Compound  Space group  System  Method  Remark  Result
4H-SiC  -  (B_C–V_C) defect complex, 4H polytype, charge 0, spin 1/2, on the quasi-cubic site of C and the quasi-cubic site of C, about C1 symmetry, nucleus: Si with 3 C at 1.86 to 1.92 Å, 3.01 Å from the atom with the most spin  r²SCAN on HSE06 geometries  -  net spin on the atom (in its Voronoi cell) 0.098 electrons
diamond cubic Si  -  Scᵢ defect, charge 0, spin 3/2, about Td symmetry, nucleus: Si with 4 Si at 2.34 to 2.45 Å and 1 Sc at 2.79 Å, 2.79 Å from the atom with the most spin, mean of 6 alike  HSE06  the ground state is unsure; sensitive to the k-mesh  net spin on the atom (in its Voronoi cell) 0.124 electrons; net p spin on the atom (in its PAW sphere) 0.026 electrons; net d spin on the atom (in its PAW sphere) 0.005 electrons
HfSiO₄  I4₁/amd  V_Si defect, charge 0, spin 1, about C1 symmetry, nucleus: Hf with 8 O at 2.01 to 2.39 Å, 3.32 Å from the atom with the most spin  HSE06  a lower, rearranged state exists; the state is in doubt  net spin on the atom (in its Voronoi cell) 0.009 electrons; net p spin on the atom (in its PAW sphere) 0.001 electrons; net d spin on the atom (in its PAW sphere) 0.004 electrons
ordered Hf₀.₅Zr₀.₅O₂  Pc  La_Hf defect, polar orthorhombic phase, Hf and Zr in alternate (001) planes, charge 0, spin 1/2, about C1 symmetry, nucleus: Hf with 7 O at 2.09 to 2.20 Å, 2.13 Å from the atom with the most spin  DD-PBE0 on HSE06 geometries  a lower, rearranged state exists; the defect's images may have set the spin's place  net spin on the atom (in its Voronoi cell) -0.007 electrons
monoclinic HfO₂  -  (C_O–V_O) defect complex, charge +1, spin 1/2, on the O site with 4 Hf at a mean 2.20 Å and the O site with 3 Hf at a mean 2.08 Å, about C1 symmetry, nucleus: Hf with 6 O at 2.05 to 2.28 Å and 1 C at 2.37 Å, 2.37 Å from the atom with the most spin  r²SCAN on HSE06 geometries  this charge is never the stable one  net spin on the atom (in its Voronoi cell) 0.026 electrons
ZB GaAs  -  Hᵢ defect, charge 0, spin 1/2, about C3v symmetry, nucleus: Ga with 4 As at 2.43 to 2.46 Å, 6.8 Å from the atom with the most spin, mean of 3 alike  PBEsol on HSE06 geometries  this charge is never the stable one  net spin on the atom (in its Voronoi cell) 0.013 electrons
β-Si₃N₄  P6₃/m  Auᵢ defect, charge -2, spin 1/2, about Cs symmetry, nucleus: Si with 4 N at 1.69 to 1.75 Å, 3.17 Å from the atom with the most spin, mean of 2 alike  PBEsol on HSE06 geometries  this charge is never the stable one  net spin on the atom (in its Voronoi cell) 0.015 electrons
rutile TiO₂  -  (Hᵢ–Hᵢ) defect complex, charge +1, spin 1/2, about C1 symmetry, nucleus: O with 3 Ti at 1.85 to 2.04 Å, 2.04 Å from the atom with the most spin  r²SCAN on HSE06 geometries  this charge is never the stable one  net spin on the atom (in its Voronoi cell) 0.010 electrons
tetragonal rutile SnO₂  -  V_Sn defect, charge -3, spin 1/2, about C1 symmetry, nucleus: Sn with 6 O at 2.01 to 2.08 Å, 2.06 Å from the atom with the most spin  DD-PBE0 on HSE06 geometries  -  net spin on the atom (in its Voronoi cell) -0.007 electrons
bixbyite In₂O₃  Ia3̄  (N_O–Si_In) defect complex, charge +3, spin 1/2, on the In site with 6 O at a mean 2.19 Å, about C1 symmetry, nucleus: Si with 4 O at 1.73 to 1.82 Å and 1 N at 1.79 Å, part of the defect, 1.79 Å from the atom with the most spin  PBEsol on HSE06 geometries  -  net spin on the atom (in its Voronoi cell) 0.002 electrons
sinoite (Si₂N₂O)  -  (P_Si–Hᵢ) defect complex, charge -1, spin 1/2, about C1 symmetry, nucleus: Si with 1 O at 1.62 Å and 3 N at 1.72 to 1.73 Å, 2.74 Å from the atom with the most spin  r²SCAN on HSE06 geometries  this charge is never the stable one  net spin on the atom (in its Voronoi cell) 0.006 electrons
cubic diamond (C)  -  Cl_C defect, charge 0, spin 3/2, about C2v symmetry, nucleus: C with 4 C at 1.51 to 1.58 Å, 3.2 Å from the atom with the most spin, mean of 4 alike  r²SCAN on HSE06 geometries  the ground state is unsure  net spin on the atom (in its Voronoi cell) 0.011 electrons
hexagonal La2O3  P-3m1  N on O's site next to a vacancy of La, charge +1, spin 1/2, on the O site with 4 La at a mean 2.39 Å, about C1 symmetry, nucleus: La with 6 O at 2.34 to 2.56 Å and 1 N at 3.26 Å, 3.26 Å from the atom with the most spin  DD-PBE0 on HSE06 geometries  -  net spin on the atom (in its Voronoi cell) 0.003 electrons
InGaZnO4  P2/m  Co on Ga's site, Ga and Zn ordered in rows, charge +1, spin 3/2, about Cs symmetry, nucleus: Co with 5 O at 1.84 to 1.96 Å, part of the defect and with the most spin  HSE06  the ground state is unsure  net spin on the atom (in its Voronoi cell) 2.531 electrons; net s spin on the atom (in its PAW sphere) 0.004 electrons; net p spin on the atom (in its PAW sphere) 0.057 electrons; net d spin on the atom (in its PAW sphere) 2.436 electrons
alpha-Al₂O₃  -  Y_Al defect, charge +1, spin 1/2, about C1 symmetry, nucleus: Y with 8 O at 2.06 to 3.07 Å, part of the defect, 4.19 Å from the atom with the most spin  r²SCAN on HSE06 geometries  -  net spin on the atom (in its Voronoi cell) 0.007 electrons
monoclinic Ga₂O₃  -  Na_Ga defect, charge -1, spin 1/2, on the Ga site with 6 O at a mean 2.00 Å, about C1 symmetry, nucleus: O with 2 Ga at 1.77 to 1.78 Å and 1 Na at 2.11 Å, 3.18 Å from the atom with the most spin  r²SCAN on HSE06 geometries  -  net spin on the atom (in its Voronoi cell) 0.047 electrons
alpha-quartz SiO₂  P3₂21  Ga_Si defect, charge +1, spin 1, about C1 symmetry, nucleus: Si with 4 O at 1.58 to 1.69 Å, 1.69 Å from the atom with the most spin, the higher in isotropic coupling's size of 2 such  HSE06  HSE06, which gave the structure, may spread the hole too far  net spin on the atom (in its Voronoi cell) -0.015 electrons; net s spin on the atom (in its PAW sphere) -0.004 electrons; net p spin on the atom (in its PAW sphere) -0.011 electrons; net d spin on the atom (in its PAW sphere) -0.003 electrons
hexagonal GaN  -  (Fe_Ga–V_Ga) defect complex, charge -3, spin 5/2, about C1 symmetry, nucleus: Fe with 4 N at 1.83 to 2.03 Å, part of the defect and with the most spin  PBEsol on HSE06 geometries  -  net spin on the atom (in its Voronoi cell) 3.760 electrons